According to SevenNet-0 (machine-learned potential), trigonal AgLi₂AcBi₂ intermetallic [P3̄m1] has a ΔEf of -0.56 eV/atom.
At the WC level, cubic nickel zinc arsenide (NiZnAs) [F4̄3m] shows a ΔEf of -0.25 eV/atom.
At the r²SCAN+D3(BJ) level, trigonal Cu1 Lu1 P2 Se6 [P3̄1c] shows a ΔEf of -0.62 eV/atom.
At the r²SCAN+D3(BJ) level, monoclinic Br1 C5 Cl3 O1 S1 [P2₁/c] shows a ΔEf of -0.19 eV/atom.
At the AM05 level, LaY3As4 [Cmmm] (remark: doubtful: it includes the strain energy of another functional's geometry) shows a ΔEf of -1.57 eV/atom.
At the HSE06 hybrid DFT level, Zn2Cd2S2TeSe [P4/mmm] shows a ΔEf of -0.41 eV/atom.
At the r2SCAN meta-GGA level, tetragonal As1 Cu1 Ni1 O1 [P4/nmm] (remark: doubtful) shows a ΔEf of -0.37 eV/atom.
According to SevenNet-0 (machine-learned potential), tetragonal ordered PtS₀.₅Se₀.₅ [P4̄m2] has a ΔEf of -0.33 eV/atom.
According to PET-MAD-S 1.6 (machine-learned potential), monoclinic Ca1 Pb2 S1 Sn1 Te3 [Pm] has a ΔEf of -0.83 eV/atom.
At the RPA@r²SCAN level, rhombohedral lithium iridium copper oxide (LiIr₂CuO₆) [R3] (remark: doubtful: it includes the strain energy of another functional's geometry) shows a ΔEf of -0.87 eV/atom.
At the r2SCAN meta-GGA level, hexagonal barium lithium silicide (BaLi₂Si) [P6₃/mmc] shows a ΔEf of -0.31 eV/atom.
At the WC level, a 2D sheet of ordered PbS₀.₅Se₀.₅ (remark: doubtful: it includes the strain energy of another functional's geometry) shows a ΔEf of -0.44 eV/atom.